Zn5Rh6Hf (No. 65)
functional: r2SCAN meta-GGA
energy to give off solid Zn: 0.86 eV per Zn atom
mass that the first step gives off as Zn: 11.6 %

α-quartz GeO2 (P3121)
functional: r2SCAN+U+rVV10
net magnetic moment: 0.0 μB per atom

Co5SiP2 (No. 164)
functional: r2SCAN+rVV10
density: 7.14 g/cm³
energy above competing phases: 257 meV/atom
cohesive energy: 4.83 eV/atom
states at Fermi level: 0.46 per eV per atom

Bi2Au3Cs3 (No. 11)
functional: HSE06 hybrid DFT
calculated band gap: 1.5 eV